{"formula": "tetragonal Al₂BP₂As", "sg": "#119", "case": "-2.4% biaxial strain in the (001) plane", "xc": "r2SCAN", "mean atomic volume [Å3/atom]": 17.5}
{"formula": "hexagonal Ti₂In", "sg": "#194", "xc": "rMS-RPBEl", "mean atomic volume [Å3/atom]": 18.6}